| Crystal | Symmetry | Case | Functional | Result |
|---|---|---|---|---|
| K2CdSn | #63 | - | DFT (LDA) | lowest optical phonon frequency at Γ (imaginary shown as negative) 50.06 cm-1 |
| C54H58Ge2 | P-1 | - | PET-OMAD-S+D3(BJ) (machine-learned potential) | lowest optical phonon frequency at Γ (imaginary shown as negative) 27.96 cm-1 |
| MgCu5 | #189 | - | EAM (force field) | lowest optical phonon frequency at Γ (imaginary shown as negative) 101.6 cm-1 |
| Ti4AgAl5 | #123 | - | MACE-MPA-0 (machine-learned potential) | lowest optical phonon frequency at Γ (imaginary shown as negative) 54.24 cm-1 |
| Ba2Zr2S5 | #123 | - | DFT (LDA) | lowest optical phonon frequency at Γ (imaginary shown as negative) 34.40 cm-1 |
| Ca5PdAg4 | P4/mmm | - | hybrid DFT (HSE06) | lowest optical phonon frequency at Γ (imaginary shown as negative) 33.57 cm-1 |
| HfV2N | #129 | - | PET-OMat-S (machine-learned potential) | lowest optical phonon frequency at Γ (imaginary shown as negative) 94.90 cm-1 |
| CuAl8 | #139 | - | PET-OMat-S (machine-learned potential) | lowest optical phonon frequency at Γ (imaginary shown as negative) 66.90 cm-1 |
| TlLaIn2Cl6 | #146 | - | MACE-MPA-0 (machine-learned potential) | lowest optical phonon frequency at Γ (imaginary shown as negative) 18.41 cm-1 |
| LaIr2Zn2 | #139 | - | N12 | lowest optical phonon frequency at Γ (imaginary shown as negative) 23.44 cm-1 |
| lanthanum lutetium oxide | #156 | +1.5% uniaxial strain along [11-20], other dimensions held | DFT (PBEsol) | lowest optical phonon frequency at Γ (imaginary shown as negative) 97.24 cm-1; one-third of the trace of the high-frequency dielectric tensor 4.766; long-wavelength index of refraction (isotropic average) 2.183 |
| NiSb2Se6 | #12 | - | rVV10 | lowest optical phonon frequency at Γ (imaginary shown as negative) -157.4 cm-1 |